We ran DFT (PBEsol) on Ga_Si in IrSiTa [Pnma, no. 62] (25% Ga doping) and found that its density of states N(E) averaged over approximately E_F ± 0.4 eV is 0.406 states/eV per atom.

We ran DFT (PBEsol) on ordered Sn₀.₂₅Ge₀.₇₅ [P-4m2, no. 115] and found that its density of states N(E) averaged over approximately E_F ± 0.4 eV is 0.092 states/eV per atom.

We ran r2SCAN meta-GGA on neutral V_C in CGe₃ [P-6m2, no. 187] (32-atom host supercell) and found that its density of states N(E) averaged over approximately E_F ± 0.4 eV is 0.155 states/eV per atom.

When Sn_Al in ordered Ga₀.₅Al₀.₅P₀.₅Sb₀.₅ [R3m, no. 160] (substitution level 1/7) is calculated with DFT (PBE), the density of states N(E) averaged over approximately E_F ± 0.4 eV is 0.126 states/eV per atom.